Ge-doped rocksalt AlN with Ge on 12.5% of cation sites and charge-compensating cation vacancies on 4.17%, 0 GPa, Al40Ge6N48 quasirandom supercell, single configuration; r2SCAN+rVV10; average volume per cation: 16.61 Å³
gas-phase reaction B(SiMe3)Cl2 → BCl2 + SiMe3; a collision-limit estimate on r2SCAN-D4//PBE0-D3(BJ) (remark: not checked against measurements); log₁₀ of the upper-bound high-pressure-limit rate coefficient in s⁻¹ at 200 °C: -19.2; log₁₀ of the upper-bound high-pressure-limit rate coefficient in s⁻¹ at 300 °C: -12.7; log₁₀ of the upper-bound high-pressure-limit rate coefficient in s⁻¹ at 400 °C: -8.1